Calculated properties

At the r2SCAN meta-GGA level, a randomly mixed alloy of Gd$_{x}$Y$_{1-x}$NbO$_{4}$ (x = 0.875) (C2/c) shows an E$_{f}$ of -3.4 eV atom⁻¹.
At the r2SCAN meta-GGA level, a randomly mixed alloy of (Mo$_{x}$Ta$_{1-x}$)$_{2}$B (x = 0.75) (I4/mcm) (remark: The cell didn't keep the structure that is given, since the atoms of one kind of site moved 0.20 Å together, so its values are those of a distorted form) shows an E$_{f}$ of -0.4 eV atom⁻¹.